{"formula": "Zr7Cr6", "sg": "R-3m", "xc": "mTASK", "N(E) within ~0.4 eV of E_F [states/eV per atom]": 1.064}